Computed values

Formula, Symmetry, Case, Functional, Remark, Result
Ta5W3N8, "C2/m, No. 12", -, r2SCAN, -, mean separation ⟨d⟩ between tungsten and its 6 closest neighbors 2.209 Å; mean separation ⟨d⟩ between tantalum and its 6 closest neighbors 2.214 Å
α-Li3BN2, -, -, PBEsol, without LO-TO splitting, top zone-centre optical mode 1694 cm⁻¹
Pb2Sn3HgSe6, Cm, -, SevenNet-l3i5 (machine-learned potential), -, atomic volume 28.2 A^3/atom
TaMo, "C2/m, No. 12", -, TASK, -, density of electronic states g(E) within roughly 0.2 eV on either side of the Fermi level 0.591 states/eV per atom
Mo2GaC MAX phase, -, -, PET-OMat-S (machine-learned potential), -, lowest zone-center optical phonon frequency (negative if imaginary) 74.48 cm⁻¹
C3Si5, "R3m, No. 160", -, PBEsol, -, atomic volume 11.9 A^3/atom
Sr2CdO3, "Imm2, No. 44", (001) in-plane biaxial strain of +2.4%, SevenNet-l3i5 (machine-learned potential), -, atomic volume 17.1 A^3/atom
MgSnF6, Fm-3m, -, HSE06, -, calculated E_g 7.56 eV
YInCO, "R-3m, No. 166", -, MACE-MPA-0 (machine-learned potential), -, heat of formation -1.15 eV per atom
Cr3Al, "Pm-3n, No. 223", in the Cr3Si lattice, LDA, -, net magnetic moment μ 0.00 μB per atom
MgCd2Zn2O5, R3m, +1% biaxial strain in the (10-10) plane, PBEsol, -, atomic volume 13.5 A^3/atom
NbIr2Cu, "P4/mmm, No. 123", -, SevenNet-0 (machine-learned potential), -, G_H 53.70 GPa; isotropic Young's modulus in the Voigt–Reuss–Hill (VRH) scheme 151.0 GPa; elastic stiffness constant C11 321.7 GPa; elastic stiffness constant C12 201.8 GPa; elastic stiffness constant C13 258.1 GPa; elastic stiffness constant C33 386.4 GPa
WV2Ru5, "Fmm2, No. 42", -, BEEF-vdW, -, density of electronic states g(E) within roughly 0.2 eV on either side of the Fermi level 1.046 states/eV per atom
TaCrMn, "Imma, No. 74", -, PET-OMat-S (machine-learned potential), -, bulk elastic modulus 222 GPa
CsK2InCl6, "R3, No. 146", (0001) in-plane biaxial strain of -1%, r2SCAN, -, cell parameter a 7.641 Å; c 20.41 Å; crystallographic density D_x 2.600 g/cm³; avg. NN distance r_NN 2.731 Å; shortest K–neighbor distance in the first coordination shell 3.039 Å; longest K bond length in the first coordination shell 3.225 Å
Mg2Co3Ga, R-3m, -2% biaxial strain in the (0001) plane, LDA (VWN), -, density of electronic states g(E) within roughly 0.2 eV on either side of the Fermi level 0.959 states/eV per atom; DOS spin polarization near E_F -50.91 %; maximum local spin moment 1.208 Bohr magnetons
Sr2AgAuO4, "C2/m, No. 12", -, r2SCAN, -, atomic volume 15.6 A^3/atom
RbLi2SbBr6, R-3, +1.6% biaxial strain in the (0001) plane, DSH, -, calculated E_g (direct) 4.987 eV
IrPdCuGa, "F-43m, No. 216", at 5 GPa, HSE12s, without LO-TO splitting, top zone-centre optical mode 228 cm⁻¹
YFI2, "P63/mmc, No. 194", "ε_biax = +3% in the (11-20) plane, all other strains zero", vdW-DF, -, strain energy per atom 8.696 meV per atom; direction-averaged in-plane stress σ_ip (positive for tension) 1.422 GPa
Fe5Al3, "Im-3m, No. 229", -, r2SCAN, -, cell parameter a 5.845 Å; crystallographic density D_x 5.991 g/cm³; avg. NN distance r_NN 2.531 Å
Rb2LiBi, "Cmcm, No. 63", (001) in-plane biaxial strain of +1%, r2SCAN+SOC, -, strain energy per atom 0.590 meV per atom; direction-averaged in-plane stress σ_ip (positive for tension) 0.224 GPa
Ga3Al3P2Sb4, P3m1, "+1.5% uniaxial strain along [11-20], other dimensions held", HSE06, -, calculated E_g (direct) 0.156 eV
TiNiSi4, R-3m, -, PBEsol, -, bulk elastic modulus 142 GPa
Mo3PdSe8, "R-3, No. 148", -, SevenNet-l3i5 (machine-learned potential), -, atomic volume 20.2 A^3/atom
Nb3VZn2C2, "P3m1, No. 156", -, SevenNet-0 (machine-learned potential), -, atomic volume 14.2 A^3/atom
NaTlAu2Te2, "P-3m1, No. 164", -, r2SCAN, -, calculated E_g 0.00 eV
LaZn2Ge2, "C2/m, No. 12", -, r2SCAN, -, "density of electronic states g(E) within roughly 0.2 eV on either side of the Fermi level 0.371 states/eV per atom; intraband plasma frequency ω_p (isotropic average) 5.245 eV; product of resistivity and electron mean free path, averaged over directions 13.83 10⁻¹⁶ Ω m²"
ZnIn2SnAs4, "I-42m, No. 121", -, PET-OMat-S (machine-learned potential), without LO-TO splitting, top zone-centre optical mode 216 cm⁻¹
InGaS2, "I4/mcm, No. 140", -, r2SCAN, -, cell parameter a 7.891 Å; c 5.910 Å; crystallographic density D_x 4.489 g/cm³; avg. NN distance r_NN 2.452 Å; mean separation ⟨d⟩ between indium and its 6 closest neighbors 2.972 Å
Li3Lu3Zn2Ag, "P-62m, No. 189", -, SevenNet-l3i5 (machine-learned potential), -, heat of formation -0.24 eV per atom
NiPtAs2, P-3m1, -, SevenNet-0 (machine-learned potential), -, atomic volume 16.3 A^3/atom